Ti2IrRh9 (space group P4/mmm), neutral rhodium monovacancy (site 4 of 4), 48-atom supercell, referenced to the pure elements / MACE-MPA-0 (machine-learned potential) / formation energy E_f: 2.2 eV
ScFe2Pt9 (space group P4/mmm), neutral platinum monovacancy (site 1 of 4), 24-atom supercell, referenced to the pure elements / r²SCAN (remark: not the ground state) / formation energy E_f: 2.0 eV
Ta2FeB2 (space group P4/mbm), neutral iron monovacancy, 30-atom supercell, referenced to the pure elements / SevenNet-0 (machine-learned potential) / formation energy E_f: 1.7 eV
Sr3Rh2Cu (space group R-3c), neutral interstitial rhodium, 24-atom supercell, referenced to the pure elements / GAM (remark: doubtful: it includes the strain energy of another functional's geometry) / formation energy E_f: 0.7 eV
Sr2CaP4 (space group Cc), neutral Ca interstitial, 28-atom cell, from the pure elements / GGA-PBEsol / formation energy E_f: 1.7 eV
Zr2Ti6Si7Ge (space group Cm), neutral zirconium monovacancy, 32-atom supercell, referenced to the pure elements / HSE (remark: doubtful: it includes the strain energy of another functional's geometry) / formation energy E_f: 4.0 eV
K2Cd3SnP4 (space group P1), neutral Cd-on-K antisite (6-fold site), 30-atom cell, from the pure elements / r²SCAN / formation energy E_f: 2.2 eV
Ba3Sr2Ca (space group Cmmm), neutral barium-on-strontium antisite defect, 24-atom supercell, referenced to the pure elements / HSE (remark: doubtful: it includes the strain energy of another functional's geometry) / formation energy E_f: 0.0 eV
Li2SO4 (space group Cmcm), neutral lithium-on-sulfur antisite defect, 42-atom supercell, referenced to the pure elements / GGA-PBEsol (remark: doubtful: the run may have ended in a false, metastable or unconverged electronic or spin state) / formation energy E_f: 10.6 eV
Zr2Sn3Se10 (space group C2/m), neutral H interstitial, 30-atom cell, from the pure elements / r²SCAN+D3(BJ) / formation energy E_f: 0.6 eV
HfZrBi (space group I4mm), neutral zirconium-on-bismuth antisite defect, 27-atom supercell, referenced to the pure elements / optB88-vdW (remark: doubtful: it includes the strain energy of another functional's geometry) / formation energy E_f: 1.1 eV
CaPtP (space group P213), neutral P vacancy, 24-atom cell, from the pure elements / MACE-MPA-0 (machine-learned potential) / formation energy E_f: 1.8 eV
La2Cu3GaGe4 (space group P-4m2), neutral copper-on-germanium antisite defect (site 1 of 3), 30-atom supercell, referenced to the pure elements / GGA-PBEsol / formation energy E_f: 0.7 eV
PdPtSn (space group P31m), neutral carbon in an interstitial position, 27-atom supercell, referenced to the pure elements / GAM (remark: doubtful: it includes the strain energy of another functional's geometry) / formation energy E_f: 4.7 eV
YIrGe (space group Pnma), neutral iridium monovacancy, 24-atom supercell, referenced to the pure elements / BEEF-vdW (remark: doubtful: it includes the strain energy of another functional's geometry) / formation energy E_f: 2.0 eV
Ac2SiBr2, neutral bromine monovacancy in a sheet, 35-atom supercell, referenced to the pure elements / GGA-PBEsol (remark: doubtful) / formation energy E_f: 3.3 eV